Mg2Pb3GeSn2S8 (C2/m)
functional: r²SCAN
formation energy: -0.7 eV per atom

NaAg2AlBr6 (Fm-3m)
functional: MS-B86bl
formation energy: -0.6 eV per atom

Zr2Ir2Zn (P4/mbm)
functional: AM05
remark: doubtful: it includes the strain energy of another functional's geometry
formation energy: -0.6 eV per atom

Hf2Mo2TiO10 (R3m)
functional: PBEsol
formation energy: -2.7 eV per atom

Pt2Ge3 (P6_3/mmc)
functional: HSE06
remark: doubtful: it includes the strain energy of another functional's geometry
formation energy: -0.4 eV per atom

Fr4MgP2 (R-3m)
functional: r²SCAN
formation energy: -0.4 eV per atom

ScMnC2 (P4/nmm)
functional: mBEEF
remark: doubtful
formation energy: -0.3 eV per atom

LaZnSb (P6_3/mmc)
functional: PBEsol
formation energy: -0.7 eV per atom

NbWS2Se2 (Pm)
functional: LDA
remark: doubtful: it includes the strain energy of another functional's geometry
formation energy: -0.9 eV per atom

cubic PbHfO3
functional: SevenNet-0 (machine-learned potential)
formation energy: -2.6 eV per atom

YCuF6 (R-3m)
functional: SevenNet-0 (machine-learned potential)
formation energy: -2.5 eV per atom

CoNiZrSi2 (F222)
functional: r²SCAN
formation energy: -0.8 eV per atom

Fe6NO (R-3)
functional: PBEsol
formation energy: -0.2 eV per atom

ordered AgTe0.5S0.5 (Cmc2_1)
functional: MACE-MPA-0 (machine-learned potential)
formation energy: 0.0 eV per atom

HgZnTe2 (P3m1)
functional: MS2
remark: doubtful: it includes the strain energy of another functional's geometry
formation energy: -0.3 eV per atom

Ca3PbSe4 (Imma)
functional: PET-OMat-S (machine-learned potential)
formation energy: -1.6 eV per atom

As2S5 (C2/m)
functional: optB88-vdW
remark: doubtful: it includes the strain energy of another functional's geometry
formation energy: -0.2 eV per atom
measured: As2S5 (amorphous): formation enthalpy = -146 kJ/mol (298.15 K)

ordered La2Os2Al0.5Ga0.5 (C2)
functional: PET-OMat-S (machine-learned potential)
formation energy: -0.3 eV per atom

Ti2Ta3Nb3 (Immm)
functional: r²SCAN
formation energy: 0.0 eV per atom

Y2CoCuO6 (R-3)
functional: r²SCAN
formation energy: -2.4 eV per atom

ordered Cs0.5Rb0.5CaBi (P4mm)
functional: HSE06
remark: doubtful: it includes the strain energy of another functional's geometry
formation energy: -0.8 eV per atom

ordered CdGeAs1.5P0.5 (C2)
functional: PBEsol
formation energy: -0.1 eV per atom

Ge4Sn2S3Te3 (P3m1)
functional: PBEsol
formation energy: -0.2 eV per atom

CoRhNiAg (Cmm2)
functional: r²SCAN
remark: doubtful: it includes the strain energy of another functional's geometry
formation energy: 0.3 eV per atom